Simulation summary

compound & symmetry & system & functional & remark & result \\
\hline
layered hexagonal AlN doped with 33.3 cat% Gd, held flat & - & lattice-matched in plane to wurtzite (0001), biaxially strained by +2%, one SQS supercell (Al$_{32}$Gd$_{16}$N$_{48}$) & HSE06 on r2SCAN+rVV10 geometries & not checked against measurements & relative energy (wurtzite film = 0) 279.2 meV per formula unit \\
As substituting for one Mo atom at a depth of 3.0 Å in Mo(100) & - & - & rev-vdW-DF2 & - & vertical position of As above the clean surface's outermost atoms -3.13 Å; As off-centering distance 0.10 Å; As–Mo nearest-neighbour distance 2.69 Å; Bader effective charge of As -0.63 e; max. host atom displacement 0.06 Å \\
Si$_2$W & I4/mmm, no. 139 & vacancy-mediated migration of sodium, substitutional on the Si site, paired with V_Si & PBEsol on r2SCAN geometries & not checked against measurements; may not be converged with the cell's size & E$_b$(solute–vacancy), with E$_b$ > 0 for attraction 0.02 eV \\
electron-impact fragmentation of InH$_3$(OH$_2$) gas into the cation InH$_2$(OH$_2$)⁺ and the atomic anion H⁻ & - & - & PBE0-D3(BJ)//ωB97X-D3(BJ) & not checked against measurements & thermodynamic threshold energy at 0 K 8.20 eV \\
F–H bond cleavage in adsorbed HF, leaving F* and H*, on Al$_3$Ta(110) with Al termination & - & - & harmonic transition-state theory on RPBE//rev-vdW-DF2 & - & log10 of the forward rate constant in s⁻¹ at 200 °C 10.0; log10 of the forward rate constant in s⁻¹ at 300 °C 10.2; log10 of the forward rate constant in s⁻¹ at 400 °C 10.4; log10 of the site-normalized backward rate constant in s⁻¹ at unit coverages, 300 °C 1.4; log₁₀ of the surface reaction probability per collision from the gas phase at 300 °C -2.2 \\
electron-attachment-induced cleavage of vapor-phase CClBrI into neutral CBrI and the atomic chlorine anion & - & - & B2GP-PLYP-D3(BJ)//ωB97X-D3(BJ) & not checked against measurements & thermodynamic threshold energy at 0 K -0.45 eV \\
polar orthorhombic (Pca21) Hf0.5Zr0.5O2 & - & (101) film at 0% biaxial strain, one quasi-random Hf16Zr16O64 cell, single domain, axis 1 the long one and 3 along the polarization as counted from fluorite & PBEsol & not checked against measurements & elastic stiffness C$_{11}$ 382 GPa; elastic stiffness C$_{22}$ 389 GPa; elastic stiffness C$_{33}$ 377 GPa; elastic stiffness C$_{23}$ 129 GPa; elastic stiffness C$_{13}$ 117 GPa; elastic stiffness C$_{12}$ 151 GPa \\
hydroxylated monoclinic HfO2(-111), with 2.3 terminal OH and 2.3 bridging OH per nm² & - & surface Hf atom (bonded to 6 O, and to O of the adsorbate; 1.6 Å below the adsorbate-free surface's top heavy atom) beside intact adsorbed SiMe3(OMe), coverage 0.76 per nm² & r2SCAN ΔSCF on r2SCAN+rVV10 geometries & its lab check passed, but had no case like this; its calibration, in a metal, may not carry over; at best metastable, as a reacted form is lower; less sure for a transition metal in a compound & Hf 4f7/2 XPS binding energy referred to the vacuum level of the surface before adsorption and calibrated to a single measured peak 21.60 eV \\
clean germanium (001) 2×1 surface under an equibiaxial in-plane strain of +1.5% & - & reaction SiH2Cl2(g) → SiHCl2* + H* (dissociative adsorption) at the two atoms of one dimer (bare Ge and bare Ge), A = 2.64 nm² per surface cell & transition-state theory on HSE06-D3(BJ)//r2SCAN+rVV10 & r2SCAN+rVV10 missed its lab check on barriers & log10 r (r in s⁻¹ per free site), from the gas phase at 1 Torr and 300 °C 1.1; log10 r (r in s⁻¹ per free site), from the gas phase at 1 Torr and 400 °C 1.1; log10 r (r in s⁻¹ per free site), from the gas phase at 1 Torr and 500 °C 1.1; log10 of the rate coefficient in s⁻¹ for crossing the barrier out of the adsorbed state at 300 °C 7.1; log10 of the rate coefficient in s⁻¹ for crossing the barrier out of the adsorbed state at 400 °C 7.8; log10 of the rate coefficient in s⁻¹ for crossing the barrier out of the adsorbed state at 500 °C 8.3 \\
non-crystalline Al$_2$O$_3$ with 7.2 surface OH groups per square nanometer & - & reaction O-H* + MoO2Cl2 → O-MoO2Cl* + HCl at a full inhibitor layer of chlorotrimethylsilane (bound by SiMe3Cl + H* → SiC3H9* + HCl; 2.7 per nm²), less one molecule per cell,, supercell area 1.11 nm², p$_{gas}$ = 10 Pa & transition-state theory on r2SCAN+rVV10 & not checked against measurements; one patch of a glass that a learned potential made; the slab has a lower form; with estimated vibrations & log10 of the site-normalized net reaction rate in s⁻¹ at 250 °C, with competing channels neglected 0.3; log10 of the site-normalized net reaction rate in s⁻¹ at 400 °C, with competing channels neglected 0.1; log10 of the site-normalized net reaction rate in s⁻¹ at 550 °C, with competing channels neglected -0.1 \\
the gas-phase dissociative ionization e⁻ + SiH3(iBu) → SiH3⁺ + iBu + 2 e⁻ & - & - & CCSD(T)//ωB97X-D3(BJ) & not checked against measurements & thermodynamic threshold energy at 0 K 11.71 eV \\
the reaction IrF2* + H* → IrF* + HF* on Ir(111) & - & - & rev-vdW-DF2 & - & Ir-F bond length in the transition state (breaking bond) 2.10 Å; r(F···H) of the newly forming bond in the transition structure 1.42 Å; abs(ν$_{imag}$) at the TS, rigid slab 491 cm⁻¹; net adsorbate charge at the transition state from Bader analysis -0.15 e; zero-point energy contribution to the forward activation barrier -0.06 eV \\
the gas-phase reaction WCl5(NEt2) → WCl5 + NEt2 & - & - & a collision-limit estimate on PBE0-D3(BJ) & not checked against measurements; spin-orbit coupling is treated only roughly & maximum possible log10 k∞ at 200 °C, k∞ in s⁻¹ -1.1; maximum possible log10 k∞ at 300 °C, k∞ in s⁻¹ 2.5; maximum possible log10 k∞ at 400 °C, k∞ in s⁻¹ 5.1 \\
gaseous Mo(C2H5)Cl4 & - & - & ωB97X-D3(BJ) & - & magnitude of the dipole moment 3.54 D \\
wurtzite AlN alloyed with Y at 16.7% of the cation sites & - & zero stress, single Al$_{40}$Y$_8$N$_{48}$ SQS, monodomain state & PBEsol & the same calculation in r2SCAN+rVV10 missed its lab check & d$_{33}$ 11.5 pm/V; d$_{31}$ -4.9 pm/V; d$_{15}$ -4.6 pm/V; effective piezoelectric coefficient d33,f of a clamped film along c 7.18 pm/V \\
Si dangling bond back-bonded to three N atoms near the interface of Si$_3$N$_4$ on the polar faces of GaN & - & 1.0 Å into the amorphous Si3N4 from interface 2, the N face, (000-1), of GaN against Si3N4, total charge 0, reaction: Si• + HF → Si-F + H & r2SCAN+rVV10 & one path at one site in one model; the released atom ends up bonded, not free; not checked against measurements & activation barrier in the forward direction 0.27 eV \\
non-crystalline Ta$_2$O$_5$ with 4.7 surface OH groups per square nanometer & - & trichloro(cyclopentadienyl)hafnium adsorbed, A = 1.27 nm² per cell & transition-state theory on ωB97M-V//r2SCAN+rVV10 & not checked against measurements; includes a surface proton's move; one patch of a glass that a learned potential made; the slab has a lower form & Arrhenius activation energy E$_a$,des for desorption of the intact molecule, T = 250 °C 1.95 eV; log10 of the molecular desorption rate constant in s⁻¹ at 150 °C -4.4; log10 of the molecular desorption rate constant in s⁻¹ at 250 °C 0.1; log10 of the molecular desorption rate constant in s⁻¹ at 350 °C 3.1; log10 of the molecular desorption rate constant in s⁻¹ at 450 °C 5.2 \\
oxygen vacancy in amorphous In–Ga–Zn–O (In:Ga:Zn = 1:2:1) & - & mean over samples, Fermi level at the conduction band minimum, against ½O$_2$ & HSE06 (relaxed in HSE06) & a learned potential made the glass; not checked against measurements & formation energy at the most stable site in charge state +2 2.45 eV; formation energy at the most stable site in charge state 0 2.49 eV \\
c-[C(C(CH$_2$)$_2$)CH(O)CHC(C)CHCH]* → c-[C(C(CH)(CH$_2$))CH(O)CHC(C)CHCH]* + H* on Ru(0001) & - & - & RPBE//rev-vdW-DF2 & - & barrier height from the adsorbed reactant to the transition state 1.00 eV \\
formation of [Ru(C$_5$H$_7$O$_2$)(H$_2$O)$_4$]²⁺ and 2 H$_2$O from [Ru(H$_2$O)$_6$]³⁺ and C$_5$H$_7$O$_2$⁻ in aqueous solution & - & ligand, in any protonation state: acetylacetonate & LC-ωPBE-D3(BJ)/SMD//B3LYP-D4 with no outer waters & the same calculation in ωB97M-V/SMD missed its lab check; the method's mean absolute error on like measurements is 8.8 log units & log stability constant (log₁₀ K) at 25 °C 29.4 \\
a-InGaZnO$_4$ at a low density of 5.24 g/cm³ & - & O atom (bonded to 2 In and 1 Zn; 2.82 Å from the defect) at interstitial H (charge +1; as a hydroxyl; nearest metals Zn at 2.4 Å, In at 2.6 Å, In at 2.9 Å, In at 3.1 Å and Ga at 3.2 Å) & LAK on r2SCAN geometries & such values missed their lab check; a learned potential made the glass & electric quadrupole coupling constant C_Q of the O-17 nucleus 4.19 MHz \\
reaction OsF$_3$(g) → OsF$_2$(g) + F(g) & - & - & B2GP-PLYP-D3(BJ)//ωB97X-D3(BJ) & not checked against measurements & energy required to break the bond at T = 0 K 3.73 eV \\
charge-compensated La/Si co-doped polar orthorhombic ZrO$_2$ (Pca2_1) with La on 6.25% and Si on 3.12% of cation sites and vacancies on 1.56% of O sites & - & zero stress, single Zr$_{29}$La$_2$SiO$_{63}$ SQS, homogeneous polarization switching via Pbcm, O ions crossing the cation planes & PBEsol & the same calculation in r2SCAN+rVV10 missed its lab check; real films switch at far lower fields & E$_c$,int from the path's maximum slope, forward direction 17.3 MV/cm; theoretical intrinsic coercivity from the steepest slope of the polarization-reversal path, backward 14.3 MV/cm \\
4H-CSi & - & nitrogen-phosphorus pair (N$_{i}$–P$_{Si}$), 4H polytype, charge +1, spin 1/2, on the quasi-cubic site of Si, about C1 symmetry, nucleus: Si with 4 C at 1.82 to 1.89 Å, 1.82 Å from the atom with the most spin & HSE06 & - & N↑ − N↓ in the atom's Voronoi cell 0.004 electrons; spin-up minus spin-down s occupation in the atom's PAW sphere -0.004 electrons; p-orbital spin population in the atom's PAW sphere -0.011 electrons; d-projected spin magnetization within the atom's PAW sphere 0.010 electrons \\